According to HSE06 hybrid DFT, the (010) surface of CaRhZn (space group Pnma) (8.7 Å film) has a theoretical energy gap of 0.0 eV.